Crystal; Case; Theory; Remark; Quadrupole coupling C_Q of ¹⁷O [MHz]
a-InGaZnO (In:Ga:Zn = 3:1:1); "O atom (bonded to 3 In and 1 Zn; 3.44 Å from the defect) at interstitial H (charge -1; as H on metal; nearest metals In at 1.7 Å, In at 2.1 Å, In at 3.1 Å, In at 3.5 Å and Ga at 4.0 Å)"; LAK on r2SCAN geometries; "such values missed their lab check; a learned potential made the glass; usually not the lowest form at this charge; includes a lasting rearrangement of the glass"; 1.77